Calculated properties

Task: estimate the rev-vdW-DF2 result for the activated complex for nitrogen diffusion into the silicon-terminated (011) face of IrSi (axes b < a < c, the most weakly bound atom of an adsorbed layer of 5.1 N atoms/nm² (4 per cell), with the others left on the surface, between its most stable site up to 2.15 Å deep and that 2.15 to 4.3 Å deep) (remark: the layer reconstructs the surface, and other reconstructions may be lower; a whole plane shifted sideways, so it may depend on the slab's size).
Answer: vibrational frequency of N in the fixed host (lower of two modes across the path) 475 cm⁻¹ and vibrational frequency of N in the fixed host (higher of two modes across the path) 601 cm⁻¹

Q: What does rev-vdW-DF2 give for the transition state for diffusion of N into the Si/Ti-terminated C54-TiSi2(131) surface (axes a < b < c, the most weakly bound atom of an adsorbed layer of 9.5 N atoms/nm² (7 per cell), with the others left on the surface, between its most stable site up to 2.15 Å deep and that 2.15 to 4.3 Å deep) (remark: the layer reconstructs the surface, and other reconstructions may be lower)?
A: The vibrational frequency of N in the fixed host (lower of two modes across the path) is 636 cm⁻¹ and the vibrational frequency of N in the fixed host (higher of two modes across the path) is 713 cm⁻¹.

Q: What does rev-vdW-DF2 give for the transition state for diffusion of N into the stepped Rh(211) surface (the most weakly bound atom of an adsorbed layer of 9.9 N atoms/nm² (7 per cell), with the others left on the surface, between its most stable site on the surface and that up to 2.15 Å deep) (remark: a whole plane shifted sideways, so it may depend on the slab's size)?
A: The vibrational frequency of N in the fixed host (lower of two modes across the path) is 490 cm⁻¹ and the vibrational frequency of N in the fixed host (higher of two modes across the path) is 637 cm⁻¹.

Task: estimate the r²SCAN result for an excess nitrogen atom in a-Ta₄N (in one cell, at the highest saddle of the easiest endless path, with nearby atoms Ta 1.96, Ta 2.00, Ta 2.20, Ta 2.26, Ta 2.31 Å away) (remark: a learned potential made the glass; no mode is imaginary here, as the unstable one also moves the host).
Answer: vibrational frequency of N in the fixed host (lowest of three modes) 271 cm⁻¹, vibrational frequency of N in the fixed host (middle of three modes) 380 cm⁻¹ and vibrational frequency of N in the fixed host (highest of three modes) 787 cm⁻¹